At the r²SCAN+U+rVV10 shifted to the HSE06 gap level, C12H16I3KMnO15 (No. 1) shows a n (λ = 589 nm, E at 49° to a) of 1.68, a refractive index at 589 nm for light polarized at 37° to b of 1.69 and a n (λ = 589 nm, E at 45° to a) of 2.27. At the r²SCAN shifted to the HSE06 gap level, Sr3SiP4 (No. 62) shows a refractive index at 589 nm for light polarized along a of 4.02, a b-axis refractive index at 589 nm of 4.78 and a refractive index along the c axis at 589 nm of 3.67. According to r²SCAN shifted to the HSE06 gap, LiLa2NpS6 (P21/c) has a n (λ = 589 nm, E at 18° to a) of 2.85, a refractive index at 589 nm for light polarized at 18° to b of 2.91 and a refractive index at 589 nm at 21° to the c axis of 3.09. At the r²SCAN+rVV10 shifted to the HSE06 gap level, Cs3NaSe2 (No. 72) shows a refractive index at 589 nm for light polarized along a of 2.11, a b-axis refractive index at 589 nm of 2.06 and a refractive index along the c axis at 589 nm of 2.04. At the r²SCAN shifted to the HSE06 gap level, CaHf7O15 (No. 2) shows a refractive index at 589 nm for light polarized at 30° to b of 2.05, a n (λ = 589 nm, E at 31° to a) of 2.09 and an index of refraction at 589 nm for light polarized perpendicular to the ab-plane of 2.10. According to r²SCAN+rVV10 shifted to the HSE06 gap, Cs2PrErSe4 (No. 10) has an index of refraction at 589 nm for light polarized perpendicular to the ab-plane of 2.37, a b-axis refractive index at 589 nm of 2.49 and a refractive index at 589 nm for light polarized along a of 2.49. At the r²SCAN shifted to the HSE06 gap level, MnSe (No. 38) shows a refractive index at 589 nm for light polarized along a of 2.88, a b-axis refractive index at 589 nm of 2.80 and a refractive index along the c axis at 589 nm of 2.77. As measured, MnSe (Fm-3m) has a refractive index of 3.12 (at 589 nm). At the r²SCAN+rVV10 shifted to the HSE06 gap level, C12H11BrO4S (No. 2) shows a refractive index at 589 nm for light polarized at 54° to b of 1.61, a refractive index at 589 nm at 31° to the c axis of 1.82 and a n (λ = 589 nm, E at 26° to a) of 1.97. According to r²SCAN shifted to the HSE06 gap, Ba3SrY8Cu4O20 (No. 6) has a refractive index at 589 nm for light polarized along a of 1.97, a b-axis refractive index at 589 nm of 2.04 and a refractive index along the c axis at 589 nm of 2.07. According to r²SCAN+rVV10 shifted to the HSE06 gap, K2SrGeCl6 (No. 146) has a real part of the refractive index at 589 nm with the electric field perpendicular to c of 1.81 and a refractive index along the c axis at 589 nm of 1.79. According to r²SCAN+U shifted to the HSE06 gap, Mn2O3(OH) (No. 26) has a refractive index at 589 nm for light polarized along a of 2.55, a b-axis refractive index at 589 nm of 2.31 and a refractive index along the c axis at 589 nm of 2.49. According to r²SCAN+rVV10 shifted to the HSE06 gap, Rb2S3 (No. 36) has a refractive index at 589 nm for light polarized along a of 2.27, a b-axis refractive index at 589 nm of 1.87 and a refractive index along the c axis at 589 nm of 2.02.